First-principles data

Within DFT (r2SCAN), Zr2IrZn (Amm2) is found to have an avg. Bader charge (Zr) of 1.55 e, an avg. Bader charge (Ir) of -2.07 e and an avg. Bader charge (Zn) of -1.03 e.
Within DFT (r2SCAN), LiCaGa4 (P-6m2) is found to have an avg. Bader charge (Li) of 0.87 e, an avg. Bader charge (Ca) of 1.33 e and an avg. Bader charge (Ga) of -0.55 e.
SrMg2Au2In (P-3m1) was studied in DFT (r2SCAN), where its avg. Bader charge (Sr) equals 1.42 e, its avg. Bader charge (Mg) equals 1.51 e, its avg. Bader charge (Au) equals -2.03 e and its avg. Bader charge (In) equals -0.36 e.
CeRuAl (Pnma) was studied in DFT (r2SCAN), where its avg. Bader charge (Ce) equals 1.19 e, its avg. Bader charge (Ru) equals -2.33 e and its avg. Bader charge (Al) equals 1.14 e.
Within DFT (r2SCAN), Sc4PtZnGa2 (R-3m) is found to have an avg. Bader charge (Sc) of 1.50 e, an avg. Bader charge (Pt) of -2.23 e, an avg. Bader charge (Zn) of -1.07 e and an avg. Bader charge (Ga) of -1.36 e.
Dy2Rh3Sn5 (Cmc21) was studied in DFT (r2SCAN), where its avg. Bader charge (Dy) equals 1.56 e, its avg. Bader charge (Rh) equals -1.18 e and its avg. Bader charge (Sn) equals 0.08 e.
Within DFT (r2SCAN), Y5HfP6 (C2/m) is found to have an avg. Bader charge (Y) of 1.82 e, an avg. Bader charge (Hf) of 1.96 e and an avg. Bader charge (P) of -1.85 e.
Within DFT (r2SCAN), Pd13In9 (C2/m) is found to have an avg. Bader charge (Pd) of -0.47 e and an avg. Bader charge (In) of 0.68 e.
Within DFT (r2SCAN), YScIn2 (Fm-3m) is found to have an avg. Bader charge (Y) of 1.39 e, an avg. Bader charge (Sc) of 1.32 e and an avg. Bader charge (In) of -1.35 e.
Within DFT (r2SCAN), Hf3C2N (Immm) is found to have an avg. Bader charge (Hf) of 2.09 e, an avg. Bader charge (C) of -2.17 e and an avg. Bader charge (N) of -1.92 e.
B2 ScMg (Pm-3m) was studied in DFT (r2SCAN), where its avg. Bader charge (Sc) equals 0.91 e and its avg. Bader charge (Mg) equals -0.91 e.
Cs3AgSe2 (R-3c) was studied in r²SCAN+rVV10, where its avg. Bader charge (Cs) equals 0.76 e, its avg. Bader charge (Ag) equals 0.00 e and its avg. Bader charge (Se) equals -1.15 e.
Within DFT (r2SCAN), La3NiGa2 (Pnma) is found to have an avg. Bader charge (La) of 1.19 e, an avg. Bader charge (Ni) of -0.95 e and an avg. Bader charge (Ga) of -1.31 e.
PbNiPuO6 (P-31c) was studied in r²SCAN+U, where its avg. Bader charge (Pb) equals 2.19 e, its avg. Bader charge (Ni) equals 1.37 e, its avg. Bader charge (Pu) equals 2.69 e and its avg. Bader charge (O) equals -1.04 e.
Within DFT (r2SCAN), Li2Mg2RhPdZn2 (P-4m2) is found to have an avg. Bader charge (Li) of 0.84 e, an avg. Bader charge (Mg) of 1.50 e, an avg. Bader charge (Rh) of -2.13 e, an avg. Bader charge (Pd) of -1.86 e and an avg. Bader charge (Zn) of -0.34 e.
Mg6AuZn5 (P2/m) was studied in DFT (r2SCAN), where its avg. Bader charge (Mg) equals 1.56 e, its avg. Bader charge (Au) equals -2.39 e and its avg. Bader charge (Zn) equals -1.39 e.
Y2VRu3 (Cmmm) was studied in DFT (r2SCAN), where its avg. Bader charge (Y) equals 1.50 e, its avg. Bader charge (V) equals 1.08 e and its avg. Bader charge (Ru) equals -1.36 e.
potassium dichloroargentate(I) (Cmcm) was studied in r²SCAN+rVV10, where its avg. Bader charge (K) equals 0.86 e, its avg. Bader charge (Ag) equals 0.55 e and its avg. Bader charge (Cl) equals -0.71 e.
Mg2PdBi (Pmma) was studied in DFT (r2SCAN), where its avg. Bader charge (Mg) equals 1.51 e, its avg. Bader charge (Pd) equals -2.14 e and its avg. Bader charge (Bi) equals -0.88 e.
C6H15ClN4O2 (P1) was studied in r²SCAN+rVV10, where its avg. Bader charge (C) equals 0.72 e, its avg. Bader charge (H) equals 0.28 e, its avg. Bader charge (O) equals -1.29 e, its avg. Bader charge (N) equals -1.28 e and its avg. Bader charge (Cl) equals -0.77 e.
Within r²SCAN+rVV10, LiCdAsS4 (I-4) is found to have an avg. Bader charge (Li) of 0.88 e, an avg. Bader charge (Cd) of 0.96 e, an avg. Bader charge (As) of 1.22 e and an avg. Bader charge (S) of -0.77 e.
LaMoO4 (Cmcm) was studied in r²SCAN+U, where its avg. Bader charge (La) equals 2.23 e, its avg. Bader charge (Mo) equals 2.57 e and its avg. Bader charge (O) equals -1.20 e.
U2Co3Al (P63/mmc) was studied in DFT (r2SCAN), where its avg. Bader charge (U) equals 0.81 e, its avg. Bader charge (Co) equals -1.07 e and its avg. Bader charge (Al) equals 1.61 e.
Within DFT (r2SCAN), Nd2US5 (Pnma) is found to have an avg. Bader charge (Nd) of 1.97 e, an avg. Bader charge (U) of 2.14 e and an avg. Bader charge (S) of -1.21 e.
Within DFT (r2SCAN), SrPd3Si (P4/nmm) is found to have an avg. Bader charge (Sr) of 1.42 e, an avg. Bader charge (Pd) of -0.64 e and an avg. Bader charge (Si) of 0.52 e.
Within DFT (r2SCAN), MoNi12Al3 (P4/mmm) is found to have an avg. Bader charge (Mo) of 0.79 e, an avg. Bader charge (Ni) of -0.57 e and an avg. Bader charge (Al) of 2.02 e.
Within r²SCAN+U+rVV10, MnAl2I2Cl6 (C2/m) is found to have an avg. Bader charge (Mn) of 1.39 e, an avg. Bader charge (Al) of 2.40 e, an avg. Bader charge (I) of -0.68 e and an avg. Bader charge (Cl) of -0.81 e.
Na2TlHgF8 (P-1) was studied in DFT (r2SCAN), where its avg. Bader charge (Na) equals 0.91 e, its avg. Bader charge (Tl) equals 1.95 e, its avg. Bader charge (Hg) equals 1.62 e and its avg. Bader charge (F) equals -0.67 e.
Within DFT (r2SCAN), Sr4Rh (Fdd2) is found to have an avg. Bader charge (Sr) of 0.71 e and an avg. Bader charge (Rh) of -2.84 e.
ordered HfSe0.5S1.5 (P-3m1) was studied in r²SCAN+rVV10, where its avg. Bader charge (Hf) equals 2.20 e, its avg. Bader charge (Se) equals -1.01 e and its avg. Bader charge (S) equals -1.13 e.
Within DFT (r2SCAN), BaBOF3 (P21/c) is found to have an avg. Bader charge (Ba) of 1.74 e, an avg. Bader charge (B) of 2.48 e, an avg. Bader charge (O) of -1.64 e and an avg. Bader charge (F) of -0.86 e.
Within r²SCAN+rVV10, AgInAlSe4 (I-4) is found to have an avg. Bader charge (Ag) of 0.34 e, an avg. Bader charge (In) of 1.11 e, an avg. Bader charge (Al) of 2.20 e and an avg. Bader charge (Se) of -0.91 e.